{"compound": "Ag1 Ge1 Sb1 Se3", "space_group": "P21/c, monoclinic", "method": "r²SCAN", "heat of formation [eV per atom]": -0.19}
{"compound": "Ti2SnO6", "space_group": "C2/m", "method": "B3LYP", "heat of formation [eV per atom]": -2.74}